Calculated properties

compound & symmetry & functional & result \\
\hline
MgTeO4 & P21/c & r2SCAN shifted to the HSE06 gap & 589 nm refractive index for polarization 24° off the c-axis 1.90; nb(589 nm) 1.92; refractive index for 589 nm light polarised at an angle of 47° to the a-axis 1.96 \\
Br6 Cs1 Pu1 Tl2 & P21/c & r2SCAN+U & 5p-projected electron count per Cs site in the occupied bands 6.0; occupied Cs 5p band center relative to the valence band maximum -7.62 eV; 6s-projected electron count per Tl site in the occupied bands 1.9; occupied Tl 6s band center relative to the valence band maximum -3.94 eV; 6p-projected electron count per Tl site in the occupied bands 0.7; 6d-projected electron count per Pu site in the occupied bands 1.8 \\